Calculated properties

Ba1 Rb1 Sb1 (P6_3/mmc, no. 194) by r2SCAN => K0 21 GPa